r²SCAN gives the (20-1) surface of CuMnS2 (Cm) a surface energy of 0.47 J/m².
GGA-PBEsol predicts that the (131) surface of TaB (Cmcm) has a surface energy of 3.80 J/m².
r²SCAN gives the (131) surface plane of Co₂HfGe (Cmcm, orthorhombic) a surface energy of 2.23 J/m².
r²SCAN predicts that the (210) surface plane of CaNiGe₃ (Pm3̄n, cubic) (no spin) has a surface energy of 0.72 J/m².
GGA-PBEsol predicts that the (210) surface of Mo3Sb (Pm-3n) has a surface energy of 2.08 J/m².
r2SCAN+rVV10 predicts that the (213̄0) surface plane of 6H-boron nitride has a surface energy of 3.16 J/m².
r²SCAN predicts that the (331) surface of LiFeIr2 (Fm-3m) has a surface energy of 2.29 J/m².
r²SCAN predicts that the (011̄2) surface plane of Eu₂Pd₃Ag₁₄ (R3̄m, rhombohedral) has a surface energy of 0.99 J/m².
r2SCAN+rVV10 predicts that the (001) surface of HfPd2Hg (P4/nmm) has a surface energy of 0.89 J/m².
r2SCAN+rVV10 predicts that the (0001) surface of Li2HgSn2F12 (P312) (remark: may be polar) has a surface energy of 2.12 J/m².
r²SCAN predicts that the (010) surface plane of potassium metatitanate (K₂TiO₃) (Cc, monoclinic) has a surface energy of 0.54 J/m².
r²SCAN gives the (213̄0) surface plane of YZr₂ (P6/mmm, hexagonal) a surface energy of 1.64 J/m².
r²SCAN gives the (112̄1) surface plane of NdCo₃Si₂ (P6/mmm, hexagonal) (another cut, no spin) a surface energy of 1.94 J/m².
r²SCAN predicts that the (0001) surface plane of Ba₃ZnO₄ (R3̄c, rhombohedral) has a surface energy of 0.53 J/m².
r²SCAN predicts that the (101̄1) surface plane of HfMoC₂ (P6₃/mmc, hexagonal) has a surface energy of 2.96 J/m².
r²SCAN gives the (011) surface plane of sodium pyrosulphate (Na₂S₂O₇) (P1̄, triclinic) a surface energy of 0.21 J/m².